{"compound": "Ni5Si", "space_group": "No. 59", "system": "spins ferromagnetic", "method": "PBEsol", "mean atomic volume [Å^3/atom]": 10.4}
{"compound": "B8P6SbAs", "space_group": "No. 38", "system": "-3.6% uniaxial strain along [001]", "method": "PBEsol", "hole conductivity effective mass (directional harmonic mean) [m_0]": 0.418, "energy relative to the unstrained structure [meV/atom]": 14.08, "tension-positive uniaxial stress [GPa]": -9.773}
{"compound": "C10H7F2NO3S", "space_group": "No. 2", "method": "r2SCAN+D3(BJ)", "electron effective mass [m_0]": 3.19}
{"compound": "Ti2WHfSi4", "space_group": "No. 25", "method": "r²SCAN", "bulk modulus B [GPa]": 155}
{"compound": "Zn5CaO6", "space_group": "No. 156", "method": "r²SCAN", "mean atomic volume [Å^3/atom]": 12.7}
{"compound": "Sn2PtZrS8", "space_group": "No. 12", "method": "TM", "remark": "doubtful: it includes the strain energy of another functional's geometry", "formation energy [eV/atom]": -0.75}
{"compound": "V5Te4", "space_group": "No. 87", "method": "OFR2", "calculated band gap Eg [eV]": 0.00}
{"compound": "Ta3Co5", "space_group": "Cmmm", "system": "at 16 GPa", "method": "rSCAN", "electronic density of states near the Fermi level (within about 0.2 eV) [states/eV per atom]": 0.805}
{"compound": "NiLa2Sb", "space_group": "No. 62", "method": "SevenNet-0 (machine-learned potential)", "modulus of rigidity (Hill average) [GPa]": 14.82, "VRH Young's modulus [GPa]": 40.88, "ν (Hill average)": 0.379, "speed of sound (longitudinal, polycrystalline) [km/s]": 3.324, "transverse sound velocity vt of the polycrystalline aggregate [km/s]": 1.468, "Debye temperature from elastic constants [K]": 163.1}
{"compound": "ordered In1.5Al0.5O3", "space_group": "No. 36", "method": "HSE06", "formation energy [eV/atom]": -1.97}
{"compound": "HfNiGa", "space_group": "P-62m", "system": "+3% biaxial strain in the (0001) plane, other dimensions held", "method": "r²SCAN", "calculated band gap Eg [eV]": 0.00}
{"compound": "Zr5NbC2As2", "space_group": "Amm2", "method": "PET-OMat-S (machine-learned potential)", "modulus of rigidity (Hill average) [GPa]": 80.77, "VRH Young's modulus [GPa]": 205.5, "ν (Hill average)": 0.272, "speed of sound (longitudinal, polycrystalline) [km/s]": 6.036, "transverse sound velocity vt of the polycrystalline aggregate [km/s]": 3.378, "Debye temperature from elastic constants [K]": 435.7}
{"compound": "ZrTiSe4", "space_group": "P2/m", "system": "-3% biaxial strain in the (001) plane", "method": "r2SCAN+rVV10", "electronic density of states near the Fermi level (within about 0.2 eV) [states/eV per atom]": 0.134}
{"compound": "Ag3V", "space_group": "No. 221", "method": "WC", "electronic density of states near the Fermi level (within about 0.2 eV) [states/eV per atom]": 0.710, "⟨vF⟩ [10⁵ m/s]": 3.568, "spin polarisation near the Fermi level [%]": 34.26, "maximum spin magnetic moment on a single atom [Bohr magnetons]": 2.745}
{"compound": "PdCs2F6", "space_group": "No. 225", "system": "on the lattice of Fr2PdF6", "method": "SCAN+rVV10", "electron effective mass [m_0]": 3.18}
{"compound": "NaCl-type BaS", "method": "HSE06", "calculated band gap Eg [eV]": 3.13, "measured": "band gap 3.8 eV (rock salt, indirect)"}